{"compound": "melt-quenched amorphous InGaZnO4 (quench rate 3 K/ps)", "system": "Zn atom (bonded to 4 O; 3.79 Å from the defect) at an O vacancy holding one H (charge -1; as H on metal; the missing O was bonded to 1 In, 1 Ga and 2 Zn; nearest metals Ga at 1.7 Å, Zn at 1.9 Å, In at 2.4 Å, Zn at 2.5 Å and Ga at 3.5 Å)", "method": "r2SCAN meta-GGA", "remark": "such values missed their lab check; a learned potential made the glass; it may ionize in a larger cell; metals trap two of the electrons, and in HSE06 such forms are almost never as stable as charge +1; the sign means little, as η is near 1", "QCC C_Q for Zn-67 [MHz]": -29.4, "electric field gradient asymmetry parameter": 0.93}